{"formula": "Sn7S2Se2Te3", "sg": "C2/m, no. 12", "case": "on the lattice of Pb7S2Se2Te3", "xc": "DFT (r2SCAN)", "remark": "without LO-TO splitting", "highest optical phonon frequency at Γ [cm^-1]": 170}